Task: estimate the BEEF-vdW result for TiZrSnC (P-6m2).
Answer: density of states within about 0.2 eV of the Fermi energy 0.465 states/eV per atom

Experiment gives unstrained PbZr3 (A15, Pm-3n) a band gap of 0 eV (a metal, no gap).
Q: What does HSE give for hexagonal PbZr₃ (P6₃/mmc) (same cell size and shape as Zr₃Ga)?
A: The calculated band-gap energy is 0.00 eV.